Calculated properties

Compound; Symmetry; Case; Theory; Electron work function [eV]
Hf3As2S3; P-62m; (10-10) facet, 18.5-Å-thick slab; DFT-PBE; 4.3
Al4CuPt; I422; (100) facet, 6.0-Å-thick slab; revPBE; 4.1